First-principles data

ruthenium in place of an molybdenum atom in amorphous MoN, mean over sites by PBEsol on r2SCAN geometries (remark: not checked against measurements; a learned potential made the glass) -> ΔE_sub, reference: bulk Ru, bulk Mo 1.39 eV
a parallel bilayer of PtS2 on H-MoTe2 in AbA CaB stacking, sites lettered from the bottom, anions in capitals, strained to a common lattice by optB86b-vdW (remark: not checked against measurements; sensitive to the choice of valence shells) -> energy measured from the AbA BcA registry 22.43 meV per unit cell, d_int (distance between the layers' facing atomic planes) 3.157 Å
gas-phase reaction Pt(CH3)3Cp → Pt(cyclo[CCHCHCHCH])(CH3)2 + CH4 by r2SCAN-D4//PBE0-D3(BJ) (remark: not checked against measurements) -> molar enthalpy of reaction at 298 K 144.3 kJ/mol
H loss from CH2CCH* to give CHCCH* and H* on the Si-terminated (10-11) facet of hexagonal-phase MoSi2 by RPBE//rev-vdW-DF2 (remark: not checked against measurements) -> reaction energy with each species adsorbed separately -0.11 eV
CuO(Me-amd)/Cu(111), Me-amd: N,N'-dimethylacetamidinate by rev-vdW-DF2 (remark: this method missed its lab check) -> formation energy with Cu(s), CH4(g), NH3(g), H2O(g) and H2(g) as reference species 4.62 eV
3-layer WSe2 slab with the stacking sequence AbA BcB CaC, sites lettered from the bottom, anions in capitals by rev-vdW-DF2 (remark: not checked against measurements) -> van der Waals gap between the facing atomic planes of layers 1 and 2 from the bottom 3.184 Å, van der Waals gap between the facing atomic planes of layers 2 and 3 from the bottom 3.184 Å
Si32P4O74 model of phosphosilicate glass with one phosphorus atom per eight silicon atoms, reaction Si-O + H2 → Si-H + H-O of one molecule with one Si-O bond, at one 1.63 Å bond picked as typical, with the attacked Si bonded to 4 O, and the leaving O to 2 Si at an angle of 130° to the bond, before the molecule comes by r2SCAN+rVV10 (remark: the glass is a bond-switching model) -> Bader charge on Si at the site of attack 3.26 e, Bader charge on the leaving O atom -1.63 e
Si-alloyed polar Pca2₁ Hf0.5Zr0.5O2 with Si on 6.25% of cation sites, (111) film at -1% biaxial strain, one quasi-random Hf15Zr15Si2O64 cell, single domain, axis 1 the long one and 3 along the polarization as counted from fluorite by r2SCAN+rVV10 (remark: not checked against measurements) -> piezoelectric stress constant e33 -2.18 C/m², piezoelectric stress constant e31 -2.24 C/m², piezoelectric stress constant e32 -1.86 C/m², piezoelectric stress constant e15 -0.45 C/m², piezoelectric stress constant e24 0.84 C/m²
gaseous [B(OiPr)3]2 by PBE0-D3(BJ) -> permanent electric dipole moment 0.00 D, highest occupied molecular orbital (HOMO) energy -7.80 eV, calculated E_gap (HOMO-LUMO) 7.59 eV, ZPE 1591.3 kJ/mol, standard molar entropy at 298 K 864 J/(mol K), harmonic frequency of the strongest IR band 1450 1/cm
Si dangling bond back-bonded to three Si atoms near the HfSiO4/Si(001) interface, 0.6 Å into the Si from interface 1, the upper (001) face of Si against HfSiO4, total charge 0, reaction: Si• + HF → Si-F + H by DFT-r2SCAN (remark: one path at one site in one model; the released atom ends up bonded, not free; more than one step, with one saddle converged; only H's modes are counted; not checked against measurements) -> zero-point energy correction to the forward activation energy, with hydrogen -0.177 eV, zero-point vibrational energy (ZPVE) correction to the forward barrier height, deuterium case -0.125 eV, ΔZPE‡_rev (H) 0.019 eV, zero-point vibrational energy correction to the reverse activation barrier, deuterium isotope 0.014 eV, ΔE_ZPE (reaction, H) -0.196 eV, zero-point vibrational energy (ZPVE) correction to the energy of reaction, deuterium case -0.139 eV
free-standing (111) slab of monoclinic (P21/c) HfO2 with 8 cation layers, with 4 × (O replaced by 2 F) on each face per 49 Å² cell by r2SCAN+rVV10 (remark: not checked against measurements) -> ⟨d(F–cation)⟩ for surface F bound to 1 cation 1.89 Å, average partial charge (Bader) on surface F attached to 1 cation -0.66 e, average metal–fluorine bond distance for surface F bonded to 2 cations 2.14 Å, average Bader charge on surface F atoms bonded to 2 cations -0.74 e, average metal–fluorine bond distance for surface F bonded to 3 cations 2.23 Å, average Bader charge on surface F atoms bonded to 3 cations -0.76 e
a single Cu adatom on one layer of pseudomorphic Cu on Rh(111) by RPBE (remark: the same calculation in r2SCAN+rVV10 missed its lab check on metal adatoms; the added element's arrangement is assumed) -> energy change on adsorbing an isolated atom on the surface (negative if bound) -2.471 eV
NiSi (nickel monosilicide) [No. 62], (010) face, axes: 5.2 × 3.4 × 5.6 Å by rev-vdW-DF2 (remark: not checked against measurements) -> surface energy σ 2.0 J/m²
Si-terminated CaF2-type NiSi2(111) with randomly deposited, annealed Cl at a coverage of 4.0 atoms nm⁻², mean of 2 samples, cut with its top layer 0.78 Å above the next (Ni) layer, 151 Å² surface cell by LAK + Boltzmann transport (remark: the same calculation in r2SCAN missed its lab check on pure metals; the samples are probably one ordered structure) -> diffusivity of surface scattering, 1 - p (0 if perfectly specular) 0.608, (ρ_film − ρ0)·t/2 for a thick film with two identical surfaces 19.05 μΩ cm nm
gaseous GeMe2, name: dimethylgermanium by r2SCAN-D4//ωB97X-D3(BJ) (remark: not checked against measurements; a structure keeps a stray imaginary mode) -> ionisation energy (vertical) 8.15 eV, adiabatic ionization energy 7.72 eV, electron affinity (vertical) 0.60 eV, EA_adiab 0.69 eV
the aqueous cleavage of the Si-Si bond of Si(OSiH3)(SiH3)2-SiH3 (a cluster model of silicon under its native oxide) by F⁻, 3 further explicit waters, etchant at 1 mol/L, associative path by PBE0-D3(BJ)/SMD//B3LYP-D4 (remark: this method missed its lab check; the change with temperature is unreliable) -> log10 k (Eyring, per bond, k in s⁻¹, 80 °C, 1 M etchant) -3.8